1. amorphous In-Ga-Zn-O (In:Ga:Zn = 3:1:2), In atom (bonded to 5 O; 3.55 Å from the defect) at interstitial H (charge +1; as a hydroxyl; nearest metals Zn at 2.3 Å, Zn at 2.3 Å, In at 2.6 Å, In at 2.9 Å and In at 3.0 Å): DFT (r2SCAN) (remark: such values missed their lab check, which had only other elements; a learned potential made the glass; the sign means little, as η is near 1) ¹¹⁵In nuclear quadrupole coupling constant (C_Q) 277 MHz, electric field gradient asymmetry parameter 0.92
2. InGaZnO₄ in the amorphous phase, In atom (bonded to 6 O; 2.60 Å from the defect) at an O vacancy holding two H (charge +2; as one H on metal and a hydroxyl; the missing O was bonded to 2 Ga and 1 Zn; nearest metals Ga at 1.8 Å, Ga at 1.9 Å, Zn at 2.5 Å, Zn at 3.9 Å and Ga at 3.9 Å): DFT (r2SCAN) (remark: such values missed their lab check, which had only other elements; a learned potential made the glass) ¹¹⁵In nuclear quadrupole coupling constant (C_Q) -178 MHz, electric field gradient asymmetry parameter 0.48
3. amorphous In-Zn oxide (In:Zn = 1:1), In atom (with a share of the trapped electrons; neighbours O at 2.10, 2.13, 2.19 and 2.21 Å; nearest metal Zn at 2.91 Å; 2.13 Å from the defect) at an O vacancy holding one H (charge -1; as H on metal; the missing O was bonded to 4 In; nearest metals In at 1.9 Å, In at 2.1 Å, In at 2.3 Å, In at 2.6 Å and Zn at 3.1 Å): HSE06 on r²SCAN geometries (remark: such values missed their lab check, which had only other elements; a learned potential made the glass; it may ionize in a larger cell; metals trap two of the electrons, and in HSE06 such forms are almost never as stable as charge +1) ¹¹⁵In nuclear quadrupole coupling constant (C_Q) -63 MHz, electric field gradient asymmetry parameter 0.32
4. amorphous In-Ga-Zn-O (In:Ga:Zn = 4:1:1), In atom (bonded to 5 O; to 4 O without the defect; 3.37 Å from the defect) at interstitial H (charge -1; as a hydroxyl; nearest metals In at 2.4 Å, Zn at 2.5 Å, In at 2.5 Å, In at 2.8 Å and In at 2.9 Å): LAK on r²SCAN geometries (remark: such values missed their lab check, which had only other elements; a learned potential made the glass; metals trap two of the electrons, and in HSE06 such forms are almost never as stable as charge +1; includes a lasting rearrangement of the glass) ¹¹⁵In nuclear quadrupole coupling constant (C_Q) 133 MHz
5. amorphous In-Ga-Zn oxide (In:Ga:Zn = 3:1:1), In atom (neighbours O at 2.06, 2.17, 2.20 and 2.44 Å; H at 1.75 Å; nearest metal Zn at 3.07 Å; 1.75 Å from the defect) at an O vacancy holding two H (charge 0; as two H on metals; the missing O was bonded to 1 In and 3 Zn; nearest metals Zn at 1.9 Å, Zn at 2.1 Å, In at 2.1 Å, Zn at 2.8 Å and Zn at 3.3 Å): LAK on r²SCAN geometries (remark: such values missed their lab check, which had only other elements; a learned potential made the glass) ¹¹⁵In nuclear quadrupole coupling constant (C_Q) -348 MHz, electric field gradient asymmetry parameter 0.30
6. In₂O₃ in the amorphous phase, In atom (bonded to 6 O; 2.66 Å from the defect) at interstitial H (charge -1; as a hydroxyl; nearest metals In at 2.6 Å, In at 2.7 Å, In at 2.7 Å, In at 2.8 Å and In at 2.9 Å): LAK on r²SCAN geometries (remark: such values missed their lab check, which had only other elements; a learned potential made the glass; it may ionize in a larger cell; metals trap two of the electrons, and in HSE06 such forms are almost never as stable as charge +1) ¹¹⁵In nuclear quadrupole coupling constant (C_Q) 219 MHz
7. amorphous oxide of In and Ga in the atomic ratio 1:5, In atom (bonded to 5 O at 2.09 to 2.15 Å), melt-quench model no. 1, without defects: HSE06 on r²SCAN geometries (remark: such values missed their lab check, which had only other elements; a learned potential made the glass) ¹¹⁵In nuclear quadrupole coupling constant (C_Q) 132 MHz
8. amorphous In-Ga-Zn oxide (In:Ga:Zn = 10:1:1), In atom (bonded to 5 O; 3.61 Å from the defect) at an O vacancy holding one H (charge +1; as H on metal; the missing O was bonded to 3 In; nearest metals In at 2.0 Å, In at 2.3 Å, In at 2.4 Å, In at 3.1 Å and In at 3.6 Å): DFT (r2SCAN) (remark: such values missed their lab check, which had only other elements; a learned potential made the glass) ¹¹⁵In nuclear quadrupole coupling constant (C_Q) -131 MHz, electric field gradient asymmetry parameter 0.48
9. amorphous In-Ga-Zn-O (In:Ga:Zn = 2:3:1), In atom (bonded to 5 O at 2.04 to 2.33 Å), melt-quench model no. 2, without defects: r²SCAN with semicore states (remark: such values missed their lab check, which had only other elements; a learned potential made the glass) ¹¹⁵In nuclear quadrupole coupling constant (C_Q) -240 MHz
10. amorphous In-Ga-Zn-O (In:Ga:Zn = 2:2:1), In atom (with a share of the trapped electrons; neighbours O at 2.20, 2.21, 2.24 and 2.25 Å; nearest metal In at 2.85 Å; 3.6 Å from the defect) at interstitial H (charge -1; as a hydroxyl; nearest metals Ga at 2.4 Å, In at 2.6 Å, In at 2.6 Å, In at 2.6 Å and In at 2.9 Å): DFT (r2SCAN) (remark: such values missed their lab check, which had only other elements; a learned potential made the glass; it may ionize in a larger cell; metals trap two of the electrons, and in HSE06 such forms are almost never as stable as charge +1) ¹¹⁵In nuclear quadrupole coupling constant (C_Q) -255 MHz, electric field gradient asymmetry parameter 0.66
11. amorphous oxide of In and Zn in the atomic ratio 1:2, In atom (bonded to 5 O at 2.03 to 2.35 Å), melt-quench model no. 2, without defects: HSE06 on r²SCAN geometries (remark: such values missed their lab check, which had only other elements; a learned potential made the glass) ¹¹⁵In nuclear quadrupole coupling constant (C_Q) 271 MHz
12. amorphous oxide of In and Zn in the atomic ratio 5:1, In atom (bonded to 6 O; 3.98 Å from the defect) at an O vacancy (charge +2; the missing O was bonded to 4 In; nearest metals In at 2.1 Å, In at 2.2 Å, In at 2.4 Å, In at 2.8 Å and In at 3.6 Å): LAK on r²SCAN geometries (remark: such values missed their lab check, which had only other elements; a learned potential made the glass) ¹¹⁵In nuclear quadrupole coupling constant (C_Q) -324 MHz
13. amorphous In-Ga-Zn-O (In:Ga:Zn = 1:2:1), In atom (bonded to 6 O at 2.05 to 2.47 Å), melt-quench model no. 4, without defects: r²SCAN with semicore states (remark: such values missed their lab check, which had only other elements; a learned potential made the glass; the sign means little, as η is near 1) ¹¹⁵In nuclear quadrupole coupling constant (C_Q) 172 MHz
14. amorphous In-Ga-Zn-O (In:Ga:Zn = 2:1:1), In atom (bonded to 5 O; 2.03 Å from the defect) at an O vacancy (charge +2; the missing O was bonded to 1 In, 1 Ga and 2 Zn; nearest metals Zn at 1.9 Å, Ga at 2.0 Å, In at 2.0 Å, Zn at 2.7 Å and Zn at 3.7 Å): DFT (r2SCAN) (remark: such values missed their lab check, which had only other elements; a learned potential made the glass; includes a lasting rearrangement of the glass) ¹¹⁵In nuclear quadrupole coupling constant (C_Q) 223 MHz, electric field gradient asymmetry parameter 0.72
15. amorphous In-Ga-Zn-O (In:Ga:Zn = 5:1:6), In atom (bonded to 5 O at 2.03 to 2.21 Å), melt-quench model no. 4, without defects: LAK on r²SCAN geometries (remark: such values missed their lab check, which had only other elements; a learned potential made the glass) ¹¹⁵In nuclear quadrupole coupling constant (C_Q) 377 MHz
16. amorphous In-Ga oxide (In:Ga = 1:2), In atom (bonded to 5 O; 3.64 Å from the defect) at an O vacancy (charge 0; the missing O was bonded to 4 In; nearest metals In at 1.9 Å, In at 2.1 Å, In at 2.2 Å, Ga at 3.3 Å and In at 3.6 Å): DFT (r2SCAN) (remark: such values missed their lab check, which had only other elements; a learned potential made the glass) ¹¹⁵In nuclear quadrupole coupling constant (C_Q) 114 MHz, electric field gradient asymmetry parameter 0.87
17. amorphous In-Ga-Zn oxide (In:Ga:Zn = 4:2:3), In atom (bonded to 6 O at 2.11 to 2.36 Å), defect-free, quenched sample 1: LAK on r²SCAN geometries (remark: such values missed their lab check, which had only other elements; a learned potential made the glass) ¹¹⁵In nuclear quadrupole coupling constant (C_Q) -210 MHz
18. amorphous In-Zn oxide (In:Zn = 1:5), In atom (bonded to 5 O; 3.56 Å from the defect) at interstitial H (charge -1; as H on metal; nearest metals Zn at 1.6 Å, Zn at 1.7 Å, Zn at 2.7 Å, Zn at 2.7 Å and Zn at 2.8 Å): HSE06 on r²SCAN geometries (remark: such values missed their lab check, which had only other elements; a learned potential made the glass; usually not the lowest form at this charge) ¹¹⁵In nuclear quadrupole coupling constant (C_Q) 134 MHz
19. amorphous oxide of In and Ga in the atomic ratio 3:1, In atom (bonded to 5 O; 3.49 Å from the defect) at an O vacancy (charge 0; the missing O was bonded to 1 In and 2 Ga; nearest metals Ga at 1.6 Å, Ga at 1.9 Å, In at 2.0 Å, Ga at 3.2 Å and In at 3.2 Å): DFT (r2SCAN) (remark: such values missed their lab check, which had only other elements; a learned potential made the glass) ¹¹⁵In nuclear quadrupole coupling constant (C_Q) 242 MHz, electric field gradient asymmetry parameter 0.61
20. amorphous In-Ga-Zn-O (In:Ga:Zn = 1:3:6), In atom (with a share of the trapped electrons; neighbours O at 2.16, 2.18, 2.24 and 2.43 Å; nearest metal Zn at 2.60 Å; 5.08 Å from the defect) at interstitial H (charge -1; as a hydroxyl; nearest metals Zn at 2.4 Å, Ga at 2.4 Å, Zn at 2.6 Å, Ga at 2.9 Å and Zn at 3.2 Å): DFT (r2SCAN) (remark: such values missed their lab check, which had only other elements; a learned potential made the glass; it may ionize in a larger cell; metals trap two of the electrons, and in HSE06 such forms are almost never as stable as charge +1) ¹¹⁵In nuclear quadrupole coupling constant (C_Q) -393 MHz, electric field gradient asymmetry parameter 0.07
21. amorphous oxide of In and Ga in the atomic ratio 1:1, In atom (bonded to 6 O at 2.10 to 2.55 Å), melt-quench model no. 1, without defects: DFT (r2SCAN) (remark: such values missed their lab check, which had only other elements; a learned potential made the glass) ¹¹⁵In nuclear quadrupole coupling constant (C_Q) 241 MHz, electric field gradient asymmetry parameter 0.49